Crystal, Space group, Case, Theory, Theoretical E_gap [eV], expt.
ordered In0.625Ga0.375Sb, C2/m, -, HSE06, 0.0, -
rock-salt NbC, Fm-3m, -0.8% biaxial strain in the (110) plane, HSE06, 0.0, "unstrained NbC (NaCl type, Fm-3m): band gap = 0 eV (a metal, no gap)"
Y2SeO5, Aem2, -, r2SCAN+rVV10, 3.5, -
TiHfCr, Imma, -, HSE06, 0.0, -